First-principles data

When B at the (202̄1)[12̄10] symmetric tilt grain boundary of hcp Ru (areal solute density 1/0.72 nm⁻²) is calculated with DFT-PBEsol (remark: the same calculation in r2SCAN missed its lab check), the min E_seg vs. interstitial solute in bulk Ru (E_seg < 0: segregation favored) is -1.63 eV.